Fe<sub>4</sub>Ni<sub>2</sub>PdPt in P4/mmm, superlattice period 2 + 2
functional: WC
magnetic moment: 1.6 μB/atom

CaIr<sub>4</sub>Zr in F-43m, superlattice period 1 + 1
functional: PET-OMAD-S (machine-learned potential)
volume: 17 Å³/atom

Ba2ZrPbO6 in P4/mmm, 1 + 1 superlattice
functional: DFT (PBEsol)
remark: doubtful: the gap is so narrow that the bands may be inverted
electron effective mass: 0.18 m_e

BiLiO<sub>6</sub>Sn<sub>2</sub> in R3
functional: MACE-MPA-0 (machine-learned potential)
bulk modulus: 105 GPa

TaNbCS in Imm2
functional: DFT (r2SCAN)
remark: doubtful: the average over energy may be far from the value at the Fermi level itself, and can even change the other way
density of states within about 0.4 eV of the Fermi level: 0.150 states/eV per atom

GaInS<sub>2</sub>, free-standing 2D crystal, bilayer, parallel stacking, S over In
functional: r²SCAN+D3(BJ)
computed smallest direct gap: 1.840 eV

Ti2TaNbSi2Ge2 in Pmm2, 2 + 2 superlattice
functional: AM05
density of states within about 0.4 eV of the Fermi level: 0.515 states/eV per atom

AlCuNiTi in P4mm
functional: DFT (LDA)
density of states within about 0.4 eV of the Fermi level: 0.868 states/eV per atom
largest spin moment on one atom: 0.000 μB

ZrTi in P-3m1, 2 + 2 superlattice
functional: DFT (PBE)
density of states within about 0.4 eV of the Fermi level: 1.183 states/eV per atom

SSb<sub>2</sub>SeTe, free-standing 2D crystal, 180°-twisted bilayer, Te-on-Sb stacking
functional: HSE03
remark: doubtful
ionization potential: 6.0 eV

BiLiO<sub>6</sub>SnTi in R3, superlattice period 1 + 1
functional: DFT (r2SCAN)
volume: 12 Å³/atom

Li<sub>2</sub>SSeV in Cmm2, superlattice period 2 + 2
functional: DFT (PBEsol)
density of states within about 0.4 eV of the Fermi level: 0.510 states/eV per atom
spin polarisation near the Fermi level: 52.81 %
largest spin moment on one atom: 2.474 μB

AlAsGaP in Pmm2, superlattice period 1 + 1
functional: DFT (PBEsol)
hole mass (harmonic mean over directions): 0.211 m_e

calcium chloride, free-standing 2D crystal, bilayer, parallel stacking, Cl over Ca
functional: HSE06@PBE
computed band gap: 7.2 eV

Ge<sub>2</sub>MoSi<sub>2</sub>W in Cmmm, superlattice period 1 + 1
functional: PET-OMat-S (machine-learned potential)
elastic Debye temperature: 523.2 K

Cd<sub>2</sub>ClP, free-standing 2D crystal, bilayer, one layer rotated by 180°, Cd directly above Cd
functional: PBE+D3(BJ)
remark: doubtful
work function: 4.5 eV